Q: What does r2SCAN meta-GGA give for rhombohedral Sm4Ge3S12 (space group R3c, rhombohedral)?
A: The Pugh's ratio B/G is 4.28, the longitudinal sound velocity v_L is 3.99 km s⁻¹, the shear sound velocity is 1.69 km s⁻¹, the v_m is 1.91 km s⁻¹, the Debye temperature is 201 K and the κ_min is 0.52 W/m-K.

Task: estimate the r2SCAN meta-GGA result for monoclinic Ca3ThPu2N6 (space group C2/m, monoclinic).
Answer: electron m* at 16° relative to [101] 4.1 m_0, electron mass parallel to the b-axis 4.8 m_0 and electron m* at 26° relative to [10−1] 13 m_0

Task: estimate the r2SCAN meta-GGA result for NbGaAl (space group Cmcm).
Answer: magnitude of C_Q(Ga) 33.1 MHz, highest zero-field quadrupole resonance frequency of the Ga nuclei 17.4 MHz, principal EFG component V_zz at the Al site 0.29 ×10²¹ V/m², η of the EFG at Al 0.62, magnitude of C_Q(Al) 1.01 MHz and highest zero-field quadrupole resonance frequency of the Al nuclei 0.285 MHz

Task: estimate the r²SCAN+rVV10 result for ScHf3Te8 (space group R-3m).
Answer: density of electronic states at ε_F 0.22 per eV per atom

Task: estimate the r2SCAN meta-GGA result for monoclinic Ba3B10O17Br2 (space group C2/c, monoclinic).
Answer: band gap E_g neglecting spin-orbit coupling (r2SCAN) 5.18 eV

Task: estimate the r2SCAN meta-GGA result for TiRh5Ga4 (space group P4/mmm) (remark: metallic, and in good metals electrons carry most of the heat).
Answer: Pugh's ratio B/G 2.51, longitudinal sound velocity v_L 5.65 km s⁻¹, shear sound velocity 2.88 km s⁻¹, v_m 3.23 km s⁻¹, Debye temperature 401 K and κ_min 1.1 W/m-K

Q: What does r2SCAN meta-GGA give for orthorhombic Sc2Ru3Sn (space group Cmmm, orthorhombic)?
A: The N(E_F) with SOC is 0.59 per eV per atom.

Q: What does r²SCAN+rVV10 give for monoclinic caesium tin chloride?
A: The mean Bader atomic volume of cesium is 37.4 Å^3, the mean Bader atomic volume of tin is 27.5 Å^3 and the mean Bader atomic volume of chlorine is 32.9 Å^3.